- monoclinic hafnium(IV) oxide, Al(Hf)–Nb(Hf) complex: hybrid DFT (HSE06) (remark: the host may rearrange around Al_Hf(+1)) E_bind (energy released on pairing) for Fermi level at the host's own trapped hole's level -0.17 eV